DFT results

Task: estimate the r2SCAN+U result for monoclinic Al2Ni3F15 [No. 8] (remark: the magnetic order is undecided).
Answer: net magnetic moment μ 0.05 μB per atom

Q: What does DFT-PBE give for tetragonal Rh2W5Ta9 [No. 139]?
A: The net magnetic moment μ is 0.00 μB per atom.

Q: What does r2SCAN+rVV10 give for hexagonal ThTl2F6 [No. 189]?
A: The net magnetic moment μ is 0.00 μB per atom.

Q: What does r2SCAN0 give for tetragonal Sr2Cs3Cl7 [No. 139]?
A: The net magnetic moment μ is 0.00 μB per atom.